First-principles data

crystal; space group; case; functional; remark; result
Pb2ZrTiO6; P4mm; V_{O} (q = 0), site 4d at 0.26 0.26 0.35, O-rich; DFT (r2SCAN); -; "unrelaxed formation energy 5.65 eV; change of net moment 0.0 μB"
SnV4O12; C2; Vac_{O} (q = 0), site 4c at 0.17 0.68 0.46, O-rich; DFT (r2SCAN); -; "unrelaxed formation energy 3.85 eV; change of net moment 2 μB"
TiRu3O8; Immm; V_{O} (q = 0), site 4g at 0 0.31 0, O-rich; DFT (r2SCAN); -; "unrelaxed formation energy 4.09 eV; change of net moment 0.3 μB"
Sr2Cu2O5; Pbam; V_{O} (q = 0), site 4h at 0.01 0.73 0.5, O-rich; DFT (r2SCAN); -; unrelaxed formation energy 1.36 eV
MnFe3Co4; Im-3m; neutral Fe vacancy, Fe-rich; DFT (r2SCAN); ends as Co on Fe's site beside a vacancy of Co; "unrelaxed formation energy 3.76 eV; change of net moment -2.3 μB"
Eu5Zr3S12; P-62m; V_{S} (q = 0), site 3f at 0.53 0 0, S-rich; DFT (r2SCAN); -; "unrelaxed formation energy 3.16 eV; change of net moment 2 μB"
ZnWO4; P2/c; V_{O} (q = 0), site 4g at 0.28 0.39 0.06, O-rich; DFT (r2SCAN); -; "unrelaxed formation energy 5.48 eV; change of net moment 0.0 μB"
Zr3Te; P42/n; neutral Zr vacancy, site 8g at 0.1 0.23 0.04, Zr-rich; DFT (r2SCAN); -; "unrelaxed formation energy 1.36 eV; change of net moment 0.0 μB"
AgInS2; Pna21; neutral S vacancy, site 4a at 0.07 0.62 0.36, S-rich; DFT (r2SCAN); -; "unrelaxed formation energy 3.16 eV; change of net moment 0.0 μB"
Nb2GaC MAX phase; P63/mmc; neutral Ga vacancy, Ga-rich; DFT (r2SCAN); -; "unrelaxed formation energy 2.71 eV; change of net moment 0.0 μB"
RbSn2Cl5; I4/mcm; V_{Cl} (q = 0), site 16l at 0.17 0.67 0.37, Cl-rich; r2SCAN+rVV10; -; "unrelaxed formation energy 3.51 eV; change of net moment 1 μB"
Y5Si2Bi; I4/mcm; V_{Y} (q = 0), site 4c at 0 0 0, Y-rich; DFT (r2SCAN); -; "unrelaxed formation energy 1.97 eV; change of net moment -2.9 μB"
Heusler ScNi2Sn; Fm-3m; neutral Sc vacancy, Sc-rich; DFT (r2SCAN); -; "unrelaxed formation energy 3.22 eV; change of net moment 0.0 μB"
Sr2Bi2O2Te3; C2/m; neutral Bi vacancy, Bi-rich; r2SCAN+rVV10; -; unrelaxed formation energy 4.11 eV
Ag2GaAlTe4; I-4; neutral Ga vacancy, Ga-rich; r2SCAN+rVV10; -; unrelaxed formation energy 3.25 eV
Mg2Ti3O8; P63mc; V_{Ti} (q = 0), Ti-rich; DFT (r2SCAN); -; "unrelaxed formation energy 16.56 eV; change of net moment 2 μB"